According to DFT-LDA, an 8-layer stack of BN in Ab Bc Ca Ab Bc Ca Ab Bc stacking (bottom-up stacking notation, uppercase anions) (remark: not checked against measurements) has an avg. ESP at layer 8 atoms minus avg. ESP at layer 7 atoms (bottom-up numbering) of 131.2 mV.
According to optB86b-vdW, AbA BcB CaC AbA BcB CaC AbA BcB-stacked 8-layer WS₂ (bottom-up stacking notation, uppercase anions) (remark: not checked against measurements) has an avg. ESP at layer 8 atoms minus avg. ESP at layer 7 atoms (bottom-up numbering) of -64.3 mV.